DFT results

formula, space group, system, method, remark, result
dissociation of adsorbed CH₃Cl into CH₃* and Cl* on Al-terminated Ni₂Al₃(101̄1), -, -, harmonic transition-state theory on optB88-vdW//rev-vdW-DF2, the same calculation in rev-vdW-DF2 missed its lab check on barriers, decadic logarithm of the forward rate coefficient in s⁻¹ at 200 °C 11.6; decadic logarithm of the forward rate coefficient in s⁻¹ at 300 °C 11.8; decadic logarithm of the forward rate coefficient in s⁻¹ at 400 °C 12.0; log10 of the backward rate constant in site⁻¹ s⁻¹ at 300 °C and unit coverages -12.0; log10 of the reactive sticking probability at 300 °C 0.0
Ru_3 cluster on the clean InP(110) surface, -, "lowest form found, including any reaction with the surface", DFT (PBEsol), "the same calculation in r2SCAN+rVV10 missed its lab check; an atom lies within the surface; it reacts with the surface, and a lower structure may well be missing", energy per atom to break the cluster up completely into isolated adatoms on the surface 1.01 eV; per-atom energy with the bulk metal as zero 0.63 eV
bare W(110) slab, -, "C atom (in CH3; bonded to 3 H, and to 3 W of the surface) of the adsorbed product of the step InMe3 → InMe2* + Me*, coverage 0.88 per nm²", RPBE ΔSCF on r2SCAN+rVV10 geometries, not checked against measurements; the product may have lower forms, work-function-corrected C 1s BE shift (adsorbate-free surface Φ added) relative to C coordinated to 3 H and one In in trimethylindium (TMI) vapor -0.13 eV
low-density a-InGaZnO₄ (ρ = 5.24 g/cm³), -, "Zn atom (neighbours O at 1.94, 2.05 and 2.09 Å; H at 1.54 Å; nearest metal Ga at 2.70 Å; 1.54 Å from the defect) at an O vacancy with one H 2.5 Å away (charge -1; as H on metal; the missing O was bonded to 2 In and 2 Zn; the metals nearest to the vacant site are In at 1.7 Å, Zn at 1.8 Å, In at 2.1 Å, Zn at 2.3 Å and Ga at 3.4 Å)", r2SCAN ΔSCF, "not checked against measurements; a learned potential made the glass; it may ionize in a larger cell; metals trap two of the electrons, and in HSE06 such forms are almost never as stable as charge +1; without the cell's charged background, about 0.2 eV higher per unit of positive charge", Zn 2p core-level binding energy shift relative to the Zn average in the defect-free film -0.53 eV
uncoated RuO₂(110) substrate, -, "ordered monolayer of the sulfonic acid C8H18O3S (R-SO3H → RSO3* + H*, R = octyl, H* on a surface anion), 5.1 molecules per nm², 2 per cell", BEEF-vdW on rev-vdW-DF2 geometries, "not checked against measurements; r2SCAN+rVV10's magnetism here may be an artefact; not every molecule is bonded to the surface; protons moved, so the layer isn't quite the equation's product; without spin, though the layer may be magnetic", monolayer formation energy per molecule from the uncoated substrate and the vapor (negative values favorable) -1.97 eV
rhenium, "P6₃/mmc, hexagonal", "freestanding [21̄1̄0]-oriented nanowire, 0.97 nm in diameter,, 14 atoms per repeat", DFT (r2SCAN), not checked against measurements, per-atom excess energy E_exc vs. bulk (0 K) 1.302 eV/atom; excess energy per unit nominal surface area at 0 K 3.46 J/m2
reaction Sc(MeCp)3* → Sc(MeCp)2* + (MeCp)* on Al/Sc-terminated Al3Sc(111) precovered with 6.9 CH3 per nm², -, 2.03 nm² cell, r2SCAN+rVV10//rev-vdW-DF2, "the same calculation in rev-vdW-DF2 missed its lab check on clean surfaces' barriers; only an estimate, as no saddle converged", E_a from the adsorbed reactant 2.06 eV; transition-state energy relative to the gas-phase reactant 1.44 eV
gallium mononitride, -, "Ga-site Be adjacent to N-site P, charge -1, atom: Ga with 3 N at 1.94 to 1.95 Å and 1 P at 2.20 Å, 2.2 Å from the defect", HSE06 ΔSCF on r2SCAN geometries, "such values missed their lab check, which had only other elements", binding-energy shift of the Ga 2p photoemission peak from its position in the defect-free material -0.64 eV
short-circuited metal-ferroelectric-metal capacitor with (001)-oriented Pca21 Hf₀.₅Zr₀.₅O₂ and RuAl(110) electrodes, -, "8 cation planes thick, ordered alloy, CsCl-type RuAl strained to fit the film, abrupt single-domain model, polarization counted from cubic fluorite, with 1/2 O removed for each outermost cation at its top interface, polarized away from the top interface", TASK on r2SCAN+rVV10 geometries, not checked against measurements, out-of-plane E-field in the film (negative if depolarizing) 2.2 MV/cm
hafnium metal, "P6₃/mmc, hexagonal", Ag diffusing interstitially, DFT (r2SCAN), -, magnetic moment of Ag at the transition state 0 μB; V_rel (saddle point) 26.1 Å3; shortest Ag–Hf separation in the transition-state geometry 2.51 Å
short-circuited Ru(0001)/wurtzite AlN(0001)/Ru(0001) capacitor, -, "8 cation planes thick, hcp Ru strained to fit the film, abrupt single-domain model, with 1 N added for each outermost cation at its top interface, polarized away from the top interface", r2SCAN+rVV10, not checked against measurements, "P_⊥ (E = 0, mid-film structure, vs. layered hexagonal) 134.7 μC/cm²; displacement field D in the middle of the film 134.4 μC/cm²; through-thickness strain in the middle of the film relative to bulk strained to the same in-plane lattice -0.1 %; mean out-of-plane polar shift between the cation and anion sublattices in the bulk 0.59 Å"
originally bare Cu₂O(111) in which 0.8 O per nm² were replaced by 2 Cl apiece, -, "reaction O(surface) + 2 HCl(g) → 2 Cl(surface) + H2O(g), 1.24 nm² cell", r2SCAN+rVV10, "not checked against measurements; a rebuilt layer, which a real surface needn't reach; its electronic state is in doubt", mean energy change of the reaction on going from zero to this coverage -3.22 eV
Fe at the Σ19 (116) symmetric tilt grain boundary about [11̄0] in bcc Mo, -, one solute atom per 0.61 nm², RPBE, only its sign in r2SCAN was checked against measurements, "change in ideal work of separation per segregant atom, Rice-Wang thermodynamic model, segregant remaining at its as-fractured site (negative if embrittling) 0.25 eV"
gas-phase protolysis TiCpCl3 + HCOOH → Ti(HCOO)Cl3 + CpH, -, -, r2SCAN-D4//ωB97X-D3(BJ), the same calculation in ωB97M-V missed its lab check on transition metals' reaction enthalpies, heat of reaction ΔH at 298 K 37.0 kJ/mol
"short-circuited Cu/PbTiO₃/Cu heterostructure (tetragonal P4mm film, all layers (001)-oriented)", -, "16 cation planes thick, ending in TiO2 below and PbO above, fcc Cu strained to fit the film, abrupt single-domain model, polarized toward the top interface, reached by spontaneous reversal from the opposite polarity", RPBE on r2SCAN+rVV10 geometries, "the same calculation in HSE06 missed its lab check; the electrode is strained by up to 8.7%; a band edge is near the Fermi level in r2SCAN+rVV10, so carriers may spill into the film", n-type SBH (polarization away from the interface) 0.79 eV; electron barrier height for polarization directed toward the interface 0.13 eV; Schottky barrier for holes Φ_Bp (P away from the contact) 0.96 eV; φ_Bp at the interface where P points from the film into the electrode 1.61 eV
α-cristobalite SiO₂(101) with a single-silanol density of 4.9 nm⁻², -, "band of the symmetric C-H stretch of CH3 bonded to N (4 modes per cell) at the reacting site after the step O-SiMe3* + SiH(NMe2)3 → O-SiH(NMe2)2* + SiMe3(NMe2) (earlier: SiMe3(NMe2) binds at O-H and loses NMe2 as HNMe2), 1.6 nm² cell", r2SCAN+rVV10, such values missed their lab check in r2SCAN+rVV10; the product may have lower forms, ω_harm (intensity-weighted mean) 2968 cm-1; fundamental frequency in the Morse oscillator model 2836 cm-1; harmonic wavenumber with deuterium substituted for hydrogen 2132 cm-1
gas-phase reaction AlH(CH₃)Cl + HCl → AlHCl₂ + CH₄, -, -, transition-state theory with Eckart tunneling on r2SCAN-D4//ωB97X-D3(BJ), the same calculation in ωB97M-V missed its lab check on rates, decadic logarithm of the reaction rate constant in cm³ per molecule per second at 100 °C in the high-pressure limit -12.2; decadic logarithm of the reaction rate constant in cm³ per molecule per second at 200 °C in the high-pressure limit -12.4; decadic logarithm of the reaction rate constant in cm³ per molecule per second at 300 °C in the high-pressure limit -12.5; decadic logarithm of the reaction rate constant in cm³ per molecule per second at 400 °C in the high-pressure limit -12.5
"MFM capacitor at V = 0 (film: Pca21 ZrO₂ (111), both electrodes: Ru (0001))", -, "6 cation planes thick, hcp Ru strained to fit the film, abrupt single-domain model, polarization counted from cubic fluorite, with 1/2 F added for each outermost cation at its top interface, polarized away from the top interface, at the interface that the polarization points away from", r2SCAN+rVV10, not checked against measurements, maximum protrusion of film oxygen beyond the film's outermost cations 2.20 Å
cubic diamond (carbon), -, "S at a substitutional site adjacent to H in an interstitial position, charge -1, Cs symmetry, local vibrational mode: the 3rd highest of 3, a bend or wag of H across its bond to S", DFT (r2SCAN), -, fraction of the mode's kinetic energy localized on the defect's H atom 0.92; vibration angle of the defect's H atom from a ⟨111⟩ direction 20 degrees
"adsorption structure of SiH₂Cl₂ on bare, non-hydroxylated m-WO₃(001)", -, "coverage 0.92 per nm², intact", ωB97M-V//r2SCAN+rVV10, "not checked against measurements; at best metastable, as a reacted form is lower in r2SCAN+rVV10", ΔE_ads (negative means binding) -0.64 eV
gas-phase formation of TaH₂I₃ and AlH₂I from TaHI₄ and AlH₃ via ligand exchange, -, -, ωB97M-V//ωB97X-D3(BJ), not checked against measurements, heat of reaction ΔH at 298 K -22.9 kJ/mol; molar Gibbs energy change on reaction at 100 °C and a pressure of 1 bar -32.4 kJ/mol; molar Gibbs energy change on reaction at 200 °C and a pressure of 1 bar -35.6 kJ/mol; molar Gibbs energy change on reaction at 300 °C and a pressure of 1 bar -38.9 kJ/mol; molar Gibbs energy change on reaction at 400 °C and a pressure of 1 bar -42.3 kJ/mol
monoclinic HfO2, P21/c, "Nb on Hf's site next to interstitial N, charge -1, spin 1/2, about C1 symmetry, nucleus: Nb with 7 O at 2.00 to 2.33 Å and 1 N at 2.10 Å, part of the defect and with the most spin", PBEsol on HSE06 geometries, this charge is never the stable one, site spin magnetisation (Voronoi-cell integration) 0.710 electrons
germanium, -, "In at a substitutional site adjacent to S at a substitutional site, at the measured lattice, charge +1", DFT (r2SCAN), -, "Ge Bader charge (mean of 3 atoms, 3.1 Å from defect centre) 0.23 e; Ge Bader charge (mean of 3 atoms, 3.2 Å from defect centre) -0.13 e; Ge Bader charge (mean of 5 atoms, 4.2 Å from defect centre) 0.00 e; Ge Bader charge (mean of 3 atoms, 5.0 Å from defect centre) 0.00 e; Ge Bader charge (mean of 3 atoms, 5.1 Å from defect centre) 0.01 e"
2H-WS2, P63/mmc, "vacancy of S next to a vacancy of W, 2H polytype, at the measured lattice, charge -2, atom: S with 2 W at 2.34 to 2.38 Å, 2.4 Å from the defect", HSE06 ΔSCF on r2SCAN geometries, "such values missed their lab check, which had only other elements; the ground state's spin is unsure", binding-energy shift of the S 2p photoemission peak from its position in the defect-free material -2.16 eV